Formula, Case, Theory, Remark, Result
substitutional N on the O site near the interface of SiO₂ on the polar faces of Al₀.₂₅Ga₀.₇₅N, "2.5 Å into the amorphous SiO2 from interface 2, the N face, (000-1), of Al0.25Ga0.75N against SiO2, at a site bonded to 2 Si, Fermi level at the VBM of Al0.25Ga0.75N, against N2 molecules and O2 molecules", HISS, one site in one model; includes a wider rearrangement of the stack; not checked against measurements, formation energy (q = +3) 1.65 eV
inward diffusion of O at the TiN(100) surface, "O_ads → O_sub for the weakest-bound of 4 adatoms per cell (5.6 atoms nm⁻²), minimum-energy sites, subsurface site taken within the first 2.15 Å, coadsorbates staying on the surface", RPBE on rescaled rev-vdW-DF2 geometries, "not checked against measurements; metastable, as a structure with a displaced host atom lies lower; a lower route may have been missed", overall barrier height excluding zero-point energy 2.71 eV
the gas-phase abstraction Rh(EtCp)(CO)2 + H → Rh(cyclo[C(CHCH3)CHCHCHCH])(CO)2 + H2, -, PW6B95-D3(BJ)//ωB97X-D3(BJ), the same calculation in ωB97M-V missed its lab check on transition metals' reaction enthalpies, ΔH_rxn at 298 K -74.2 kJ/mol
hexagonal GaN, "pair made of Al substituting for Ga and P substituting for N, spin magnetic moments of 1 and 0 μB in charge states +1 and 0, respectively", r2SCAN + one-dimensional multiphonon theory with HSE06 coupling, "the pair isn't bound at some charges; one charge would lose its carrier to a band; depends on the cell's size; such values missed their lab check badly, and real capture can be far faster", "direct multiphonon hole capture cross-section at 300 K, charge state 0 2.5e-16 cm²"